{"formula": "gas-phase DEA pathway of Si(CF3)4 with Si(CF3)3⁻ as the ionic fragment and CF3 as the neutral fragment", "xc": "B2GP-PLYP-D3(BJ)//ωB97X-D3(BJ)", "remark": "not checked against measurements", "thermochemical threshold energy at 0 K [eV]": -0.10}
{"formula": "gas-phase electron-impact dissociative ionization MnCl(CO)4 + e⁻ → Cl⁺ + Mn(CO)4 + 2e⁻", "xc": "ωB97M-V//ωB97X-D3(BJ)", "remark": "not checked against measurements; a ground state's spin is unsure", "thermochemical threshold energy at 0 K [eV]": 17.03}
{"formula": "gas-phase electron–COF2 collision process yielding the FCO⁺ fragment ion, a neutral F atom and 2 free electrons", "xc": "CCSD(T)//ωB97X-D3(BJ)", "remark": "not checked against measurements", "thermochemical threshold energy at 0 K [eV]": 14.49}
{"formula": "gas-phase electron-impact dissociative ionization TeF3 + e⁻ → F⁺ + TeF2 + 2e⁻", "xc": "CCSD(T)//ωB97X-D3(BJ)", "remark": "not checked against measurements", "thermochemical threshold energy at 0 K [eV]": 20.56}
{"formula": "the gas-phase dissociative ionization e⁻ + AlH(iPr) → Al(iPr)⁺ + H + 2 e⁻", "xc": "r2SCAN-D4//ωB97X-D3(BJ)", "remark": "not checked against measurements", "thermochemical threshold energy at 0 K [eV]": 9.24}
{"formula": "gas-phase electron–IrH3 collision process yielding the IrH2⁺ fragment ion, a neutral H atom and 2 free electrons", "xc": "r2SCAN-D4//ωB97X-D3(BJ)", "remark": "not checked against measurements", "thermochemical threshold energy at 0 K [eV]": 12.00}
{"formula": "dissociative electron attachment to gas-phase GeH2F2 yielding GeH2F⁻ + F", "xc": "ωB97M-V//ωB97X-D3(BJ)", "remark": "not checked against measurements", "thermochemical threshold energy at 0 K [eV]": 3.43}
{"formula": "gas-phase dissociative electron attachment e⁻ + MeNO2 → NO2⁻ + CH3", "case": "parent molecule: nitromethane", "xc": "PBE0-D3(BJ)//ωB97X-D3(BJ)", "remark": "not checked against measurements", "thermochemical threshold energy at 0 K [eV]": 0.44}